Calculated properties

We ran PET-OMat-S (machine-learned potential) on In2Ga2AsP3 in Pmm2, #25 and found that its formation energy per atom is -0.3 eV per atom.
When CsNaAuBi in Ama2, #40 is calculated with r2SCAN+D3(BJ) (remark: doubtful: it includes the strain energy of another functional's geometry), the formation energy per atom is -0.4 eV per atom.
When YLuPAsO8 in I-4m2, #119 is calculated with SevenNet-0+D3(BJ) (machine-learned potential), the formation energy per atom is -2.8 eV per atom.
We ran HSE06 hybrid DFT on Mg4S2SeTe in Amm2, #38 and found that its formation energy per atom is -1.4 eV per atom.
We ran r2SCAN meta-GGA on Ag2InGaO4 in Pnnm and found that its formation energy per atom is -1.3 eV per atom.
We ran LAK on NbRuIrMo in Pmmm (remark: doubtful: it includes the strain energy of another functional's geometry) and found that its formation energy per atom is -0.2 eV per atom.
In the lab, MoPbO4 (wulfenite, I41/a) shows a formation enthalpy of -1051.9 kJ/mol, or -1.817 eV/atom (298.15 K). When MoPbO4 in P213, #198 is calculated with DFT-LDA (remark: doubtful: it includes the strain energy of another functional's geometry), the formation energy per atom is -2.0 eV per atom.
We ran TM on B2PN in P-4m2, #115 and found that its formation energy per atom is -0.3 eV per atom.
When BaLaZnNbO6 in P1 is calculated with HSE06 hybrid DFT, the formation energy per atom is -2.8 eV per atom.
We ran DFT (PBEsol) on La3AuZn2 in P4/mmm, #123 and found that its formation energy per atom is -0.4 eV per atom.
When NbWS4 in Amm2, #38 is calculated with HSE06+D3(BJ) (remark: doubtful), the formation energy per atom is -1.1 eV per atom.
We ran HSE06 hybrid DFT on Ga3Al2P2Sb3 in R3m and found that its formation energy per atom is -0.4 eV per atom.